Calculated properties

compound; space group; system; method; remark; result
rhodium; Fm-3m; Ca_Rh at the (111) CTB; r2SCAN; -; "Bader charge of Ca (on the site nearest the fault plane) 1.20 e; distance from Ca to its nearest atom (on the site nearest the fault plane) 2.745 Å; Bader charge of Ca (far from the fault) 1.20 e; distance from Ca to its nearest atom (far from the fault) 2.74 Å; relaxation volume (far from the fault) 7.4 Å³"
gas-phase dissociative ionization e⁻ + HMe-amd → CH3NCCH3⁺ + NHMe + 2 e⁻; -; parent molecule: N,N'-dimethylacetamidine; r²SCAN-D4//ωB97X-D3(BJ); -; thermochemical threshold energy at 0 K 9.36 eV
O-substituted RuAl(100) (Al-terminated, one Al → O, site depth 2.8 Å); -; relaxed O position: off-site; rev-vdW-DF2; this method missed its lab check on pure metals; "substitution energy (O taken from gaseous H2O minus H2, Al returned to solid Al) 4.51 eV; segregation energy (from the like site 5.8 Å deep, negative if this site is favored) -0.23 eV"
the reaction CH2NH2* → CH2NH* + H* on Mo/Si-terminated tetragonal MoSi2(110); -; -; harmonic transition-state theory on r²SCAN+rVV10//rev-vdW-DF2; the same calculation in rev-vdW-DF2 missed its lab check on barriers; "log10 of the forward rate constant in s⁻¹ (200 °C) 3.6; log10 of the forward rate constant in s⁻¹ (300 °C) 5.1; log10 of the forward rate constant in s⁻¹ (400 °C) 6.2; log10 of the backward rate constant in s⁻¹ (300 °C, per site at unit coverages) -0.8"
β-silicon nitride; -; Auᵢ, spin magnetic moments of 1 and 0 μB in charge states 0 and -1, respectively; HSE06 + one-dimensional multiphonon theory; such values missed their lab check badly, and real capture can be far faster; "direct multiphonon capture cross-section at 300 K (electron capture at charge 0) 1.1e-20 cm²; direct multiphonon capture cross-section at 150 K (electron capture at charge 0) 8.2e-21 cm²; direct multiphonon capture cross-section at 450 K (electron capture at charge 0) 2.3e-20 cm²; direct multiphonon capture coefficient at 300 K (electron capture at charge 0) 1.5e-13 cm³/s; activation energy of the capture cross-section near 300 K (electron capture at charge 0) 0.03 eV"
titanium monosilicide; Pnma; Siᵢ; r2SCAN; -; "relaxation volume (192-site supercell) 17.9 Å³; distance from the defect atom to the nearest Ti atom 2.32 Å; Bader charge of the Si defect atom -1.01 e"
H at the Ir(111)/TaN(0001) coincidence interface with Ta-terminated WC-type TaN; -; areal solute density 1/1.02 nm⁻², commensurate 16:13 surface cells, θ = 13.9°, ε(TaN) = 2.7%, 2.7%; RPBE; "the same calculation in r2SCAN missed its lab check; an idealized interface, with no sites tried inside the TaN; the conductor would break within itself first"; Rice-Wang change in the work of separation per solute atom (negative if embrittling) (solute on the Ir fracture surface) -0.34 eV
monoclinic hafnium oxide; -; C_O-Hᵢ, charge state -1, at the O site coordinated by 4 Hf at 2.14–2.25 Å; r2SCAN; such values missed their lab check; "initial-state O 1s binding-energy shift from the perfect crystal (one atom 3.1 Å from the defect's centre, the 3rd highest in value of 3 sorts there) -0.32 eV; initial-state O 1s binding-energy shift from the perfect crystal (one atom 3.1 Å from the defect's centre, the 2nd highest in value of 3 sorts there) -0.26 eV; initial-state O 1s binding-energy shift from the perfect crystal (one atom 3.1 Å from the defect's centre, the highest in value of 3 sorts there) -0.20 eV; initial-state O 1s binding-energy shift from the perfect crystal (one atom 3.2 Å from the defect's centre) -0.22 eV; initial-state O 1s binding-energy shift from the perfect crystal (one atom 4.2 Å from the defect's centre) -0.30 eV; initial-state O 1s binding-energy shift from the perfect crystal (one atom 4.7 Å from the defect's centre) -0.32 eV"
low-density a-InGaZnO₄ (ρ = 5.53 g/cm³); -; "Zn atom (bonded to 4 O; 2.89 Å from the defect) at interstitial H (charge -1; as H on metal; nearest metals In at 2.0 Å, In at 2.0 Å, Zn at 2.4 Å, Zn at 2.9 Å and In at 3.1 Å)"; LAK on r²SCAN geometries; "such values missed their lab check; a learned potential made the glass; usually not the lowest form at this charge"; quadrupole coupling C_Q of ⁶⁷Zn -13.6 MHz
an O vacancy holding one H in amorphous In-Ga-Zn oxide (In:Ga:Zn = 1:4:1); -; charge +1, with H bonded to Ga at 1.60 Å, and 2.68 Å from the nearest O; r2SCAN; "a learned potential made the glass; this method's wavenumbers just missed their lab check"; "highest harmonic wavenumber of H 1701 cm-1; Bader charge of H -0.45 e"
Al(CH3)Cp adsorbed on Al-terminated Al3Ti(110); -; -; r²SCAN+rVV10//rev-vdW-DF2; the same calculation in rev-vdW-DF2 missed its lab check; formation energy (against Al(s), CH4(g) and H2(g)) 5.98 eV
ALD surface step Al(CH₃CH(CH₂)CH₃)(CH₂CHCH₂)* → Al(CH₂CHCH₂)* + CH₃CH(CH₂)CH₃* on the Al/Ni-terminated NiAl(110) slab; -; -; harmonic transition-state theory on r²SCAN+rVV10//rev-vdW-DF2; the same calculation in rev-vdW-DF2 missed its lab check on barriers; "log10 of the forward rate constant in s⁻¹ (200 °C) 6.3; log10 of the forward rate constant in s⁻¹ (300 °C) 7.4; log10 of the forward rate constant in s⁻¹ (400 °C) 8.2; log10 of the backward rate constant in s⁻¹ (300 °C, per site at unit coverages) 10.7"
slab model of the orthorhombic Pca21 ZrO₂ (011) surface (free-standing, 8 cation layers); -; c as the polar axis, biaxial strain of +1.5%, no adsorbates, positive and negative faces defined by the unrelaxed slab's polarization; r²SCAN+rVV10; "not checked against measurements; the film left that phase as it relaxed, and what it became depends on the search"; "mean cation Bader charge in cation layer 1 (counted from the polarization's positive face) 2.62 e; mean cation Bader charge in cation layer 2 (counted from the polarization's positive face) 2.64 e; mean cation Bader charge in cation layer 3 (counted from the polarization's positive face) 2.66 e; mean cation Bader charge in cation layer 4 (counted from the polarization's positive face) 2.66 e; mean cation Bader charge in cation layer 5 (counted from the polarization's positive face) 2.66 e; mean cation Bader charge in cation layer 6 (counted from the polarization's positive face) 2.66 e"
the gas-phase dissociative ionization e⁻ + ReO3F → ReO2F + O⁺ + 2 e⁻; -; -; PBE0-D3(BJ)//ωB97X-D3(BJ); not checked against measurements; thermochemical threshold energy at 0 K 19.75 eV
Ga-doped antipolar orthorhombic Pbca Hf₀.₅Zr₀.₅O₂ with 6.25% Ga on the cation sites and 1.56% charge-compensating O vacancies on the O sites; -; film constrained in plane to the (001) net of the polar phase, biaxially strained by +3%, own lowest-energy orientation, alloy modeled by one Hf₁₅Zr₁₅Ga₂O₆₃ SQS; r²SCAN+rVV10; -; "volume per cation site 34.14 Å³; mean in-plane stress (positive if tensile) 10.8 GPa"
surface reaction CH₃CNHC_ads → CH₃CNC_ads + H_ads on single-crystal Ru(0001); -; -; rev-vdW-DF2; this method missed its lab check; activation barrier from the adsorbed reactant 1.16 eV
C2H2 adsorbed on fluorinated α-Al2O3(0001), with 15.3 bridging F per nm²; -; coverage 0.73 per nm², intact; r²SCAN+rVV10; some Bader basins are ill defined; net Bader charge on the adsorbate 0.02 e
fluorite calcium fluoride; -; Nᵢ; HSE06; "a lower state may be missing; the guest may have taken a host atom's site; the host's gap may be too narrow; this method missed its lab check"; "transition level above valence band (-2/-3) 8.12 eV; transition level below conduction band (-2/-3) 1.32 eV"
polar Pca2₁ ZrO₂ containing Cd on 3.12% of cation sites together with compensating O-site vacancies on 1.56% of O sites; -; zero external stress, single Zr₃₁CdO₆₃ SQS cell, lowest-lying free (unconstrained) switching path found, 32-f.u. cell; r2SCAN; not checked against measurements; switching barrier 28.7 meV per formula unit
dimolybdenum nitride; I4₁/amd; random distribution of H on the N sublattice, concentration 36% on the nitrogen sublattice, 12.0 per 100 sites overall; PBEsol; "the perfect host distorts too; even the perfect host changes shape in PBEsol, so it may not keep this structure"; "shortest distance from H to the nearest H 2.76 Å; shortest distance from H to the nearest N 2.84 Å; shortest distance from H to the nearest Mo 1.97 Å; shortest distance from N to the nearest N 2.76 Å; shortest distance from N to the nearest Mo 2.04 Å; shortest distance from Mo to the nearest Mo 2.66 Å"
clean Ag(111); -; ordered monolayer of the phosphonic acid C8H19O3P (R-PO(OH)2 → RPO3H* + ½ H2, R = octyl), packing density 3.47 molecules/nm², 1 per supercell; BEEF-vdW on rev-vdW-DF2 geometries; "this kind of calculation missed its lab check; such changes were mostly too negative"; change in work function on coating -0.43 eV
anatase (titanium dioxide); -; Y_Ti, charge +1, spin 1, about D2d symmetry, nucleus: O with 2 Ti at 2.13 to 2.14 Å and 1 Y at 2.33 Å, with the most spin, mean of 2 alike; HSE06; a lower, rearranged state exists; net p spin on the atom (in its PAW sphere) 0.709 electrons
F-43m GaAs containing 6.9×10²⁰ cm⁻³ of Mg_Ga defects (3.12% of Ga sites); -; neutral dopants arranged periodically, fixed undoped r2SCAN cell, without spin-orbit interaction; TASK on r²SCAN geometries; not checked against measurements; Fermi level below the valence band edge (undoped host with as many holes in jellium) 0.235 eV
ZrO₂/SiO₂ gate stack on Si(001); -; mean line of the regular Si atoms inside the amorphous SiO2 on the channel's upper face in a stack; HSE06 ΔSCF; "one small model of the interface; includes this model's interface dipole"; core-level Si 2p binding energy (from the valence band maximum of Si, calibrated to one measured line) 102.83 eV
amorphous multicomponent oxide with In, Ga and Zn cations in a mole ratio of 1:3:6; -; "O atom (bonded to 1 In, 1 Ga and 1 Zn; 3.23 Å from the defect) at an O vacancy (charge +2; the missing O was bonded to 4 Zn; nearest metals Zn at 2.2 Å, Zn at 2.3 Å, Zn at 2.5 Å, Zn at 2.6 Å and Zn at 2.7 Å)"; LAK on r²SCAN geometries; "such values missed their lab check; a learned potential made the glass"; quadrupole coupling C_Q of ¹⁷O 4.13 MHz
SrTiO₃ (perovskite, 8 f.u.) with Y-for-Ti substitution (×1) and interstitial H (×1); -; most favorable arrangement found, cell and ions relaxed, space group P1, pseudo-cubic axes with a ≤ b ≤ c, monodomain fixed-strain response at 0 K; r²SCAN+rVV10 with PBEsol's Born charges and ε∞; "this method missed its lab check; the cell is polar, so this may be a frozen ferroelectric's response; omits the quantum motion that keeps real SrTiO3 non-polar"; "lowest principal static permittivity 34.0; middle principal static permittivity 68.0; highest principal static permittivity 90.6"
α-cristobalite SiO2(101) with 4.9 single silanols per nm²; -; "band of the Si-O stretch of OH bonded to Si (mixed with the motion of the slab's own bonds; one mode per cell) at the reacting site after the step O-H* + Ru(EtCp)(dmpd) → O-Ru(EtCp)* + Hdmpd (dmpd = 2,4-dimethylpentadienyl), 1.6 nm² cell"; r²SCAN+rVV10; "such values missed their lab check in r2SCAN+rVV10; the product may have lower forms"; "harmonic wavenumber 927 cm-1; harmonic wavenumber with D in place of H 927 cm-1"
the gas-phase dissociative electron attachment e⁻ + SiH3(NEt2) → SiH3 + NEt2⁻; -; -; B2GP-PLYP-D3(BJ)//ωB97X-D3(BJ); not checked against measurements; thermochemical threshold energy at 0 K 3.08 eV
In in place of one Si atom in the top plane of the Si-terminated MnP-type RhSi(011) surface; -; axes b < a < c; rev-vdW-DF2; this method missed its lab check on pure metals; "substitution energy (In taken from gaseous InH3 minus 3/2 H2, Si returned to solid Si) -1.64 eV; segregation energy (from the like site 4.2 Å deep, negative if this site is favored) -1.58 eV"
O vacancy occupied by two H in amorphous In-Ga-Zn oxide with In:Ga:Zn = 10:1:1; -; -; HSE06; "a learned potential made the glass; not checked against measurements; in r2SCAN it would probably ionise first at some sites; a larger cell would probably lower r2SCAN's barrier at most sites"; standard deviation over sites of the lowest single-hop barrier (charge 0, from two H on metals to one H on metal and a hydroxyl) 0.52 eV
rutile germanium dioxide; P4₂/mnm; Asᵢ; r²SCAN with HSE06 band edges; a lower state may be missing; "zero phonon line (hole capture at charge +1) 2.92 eV; relaxation energy (hole capture at charge +1) 1.32 eV; mean phonon energy (hole capture at charge +1) 59 meV; lower bound on the Huang Rhys factor (hole capture at charge +1) 22.5; classical barrier to nonradiative capture (hole capture at charge +1) 0.48 eV; emission width at 300 K (hole capture at charge +1) 0.73 eV"
C; Fd-3m; Ti on C's site, neutral, 1e20 defects/cm³; PBEsol (partly with r²SCAN force constants) + T-matrix and Boltzmann transport; "the same calculation in r2SCAN missed its lab check; from a small supercell, whose images affect the defect strongly"; "lattice thermal conductivity at 200 K 1070 W/(m K); lattice thermal conductivity at 400 K 456 W/(m K); lattice thermal conductivity at 600 K 381 W/(m K)"